Simulation summary

We ran DFT-r2SCAN on a (01-12) slab of rhombohedral Sr3GaRhO6 [R-3c] (half a layer of SrGa termination above O, from the bulk band edges) and found that its EA is 0.87 eV.
When migration of the C interstitial in θ-Al2O3 (2- charge state) is calculated with RPA+ on HSE06's orbitals (remark: this method missed its lab check), the E_mig for diffusion along [0 1 0] is 1.26 eV.
We ran PBE0 on P on Si's site next to interstitial H in ZrSiO4 [I41/amd] and found that its binding energy of the complex for (P_Si-H_i)•• formed from P_Si• + H_i• (energy cost of separating the pair) is -0.34 eV, its binding energy of the complex for (P_Si-H_i)× formed from P_Si• + H_i′ (energy cost of separating the pair) is 0.57 eV and its binding energy of the complex for (P_Si-H_i)′′ formed from P_Si′ + H_i′ (energy cost of separating the pair) is 0.15 eV.
When a (100) slab of tetragonal Y5Bi4Se [I4/m] (half a layer of YSe termination above YBi) is calculated with r²SCAN+rVV10, the electron work function is 3.27 eV.
We ran DFT-HSE06 on the O vacancy in trigonal AlSnSbO6 [P-31c] (remark: further charges may be stable) and found that its E(2+/+) - E_VBM is 2.31 eV, its E_CBM - E(2+/+) is 1.25 eV, its E(+/0) - E_VBM is 2.36 eV and its E_CBM - E(+/0) is 1.20 eV.
When Sc on Hf's site next to Y on Hf's site in HfO2 [Pca21] is calculated with PBE0 (remark: the host may rearrange around Sc_Hf–Y_Hf(0)), the binding energy of the complex for (Sc_Hf-Y_Hf)× formed from Sc_Hf× + Y_Hf× (energy cost of separating the pair) is 0.60 eV.
When the (10-11) surface of Sr6YRh(BO3)6 [R-3] (ending in half a plane of YO2 over B) is calculated with DFT-r2SCAN, the perpendicular relaxation of the outermost yttrium atoms away from the slab's central plane is -0.27 Å and the perpendicular relaxation of the outermost oxygen atoms away from the slab's central plane is 0.33 Å.
We ran r²SCAN with HSE06 band edges on the Ba vacancy in Dion–Jacobson CsBa2Ta3O10 (in the growth that favours it most) and found that its formation energy for EF in the middle of the band gap is 2.14 eV.
When O on Sb's site in MgGeSb2 [I-42d] is calculated with r²SCAN+rVV10 with HSE06 band edges, the no. of unpaired electrons for defect charge +1 is 0.00, the no. of unpaired electrons for defect charge 0 is 1 and the no. of unpaired electrons for defect charge -1 is 0.00.
When Cl incorporated on the C sublattice in zincblende SiC (in the growth that favours it most) is calculated with r²SCAN with HSE06 band edges (remark: further charges may be stable), the formation energy for EF in the middle of the band gap is 4.54 eV.
We ran DFT-HSE06 on F on O's site in BaCu2O2 [I41/amd] and found that its E(+/0) - E_VBM is 1.81 eV, its E_CBM - E(+/0) is 0.78 eV, its E(0/-) - E_VBM is 1.95 eV and its E_CBM - E(0/-) is 0.63 eV.
We ran DFT-r2SCAN on the neutral Be vacancy in orthorhombic Fr2BeH4 [Pnma] (Be-rich) and found that its E_f is 2.21 eV.